Calculated properties

AlGa3P4 (Amm2), (001)-plane biaxial strain: +2%; PBEsol+D3; electron effective mass m*: 0.31 m_0
AlGaIn4Se3Te3, two-dimensional structure, -1.5% in-plane biaxial strain; DFT-r2SCAN; electron effective mass m*: 0.17 m_0
Cd3Se4Zn (P2_1); DFT-r2SCAN; electron effective mass m*: 0.10 m_0
Ba3F2O5Y2 (I4/mmm), lattice fixed to that of Ba3In2O5F2; DFT-PBEsol; electron effective mass m*: 0.66 m_0
Hf2S2SeTe, two-dimensional structure; DFT (LDA); electron effective mass m*: 0.38 m_0
CdMg2O4Zn (P4/mmm); AM05 (remark: doubtful: the gap is so narrow that the bands may be inverted); electron effective mass m*: 0.20 m_0
BaFCl (P4/nmm); DFT-PBEsol; electron effective mass m*: 0.54 m_0
GaLaO4Sr (I4mm); WC; electron effective mass m*: 0.70 m_0
AlGa2N4Y (Cm); DFT-PBE; electron effective mass m*: 0.16 m_0
4H-CSi, (0001)-plane biaxial strain: +1.5%; SCAN; electron effective mass m*: 0.34 m_0; vs measured: unstrained CSi (4H, P63mc): electron mass = 0.36 m_e (300 K)
calcite-type BGaO3 (R-3c), +2.4% biaxial strain in (0001), no Poisson relaxation; DFT-PBEsol; electron effective mass m*: 0.51 m_0
beta-quartz O2Si, (0001)-plane biaxial strain: +2.4%; DFT-PBEsol; electron effective mass m*: 0.52 m_0; vs measured: O2Si (amorphous): electron mass = 0.5 m_e (film, tunnelling effective mass, thermally grown thin oxide, Fowler-Nordheim tunnelling)